initially bare (0001) surface of α-Al$_{2}$O$_{3}$ after O → 2 Cl exchange at 0.7 O sites per nm², surface unit cell of 1.37 nm² by r²SCAN+rVV10 -> avg. Bader partial charge, added Cl on 1 Al -0.85 e, ⟨d(Cl–Al)⟩ for added Cl bonded to 1 Al 2.102 Å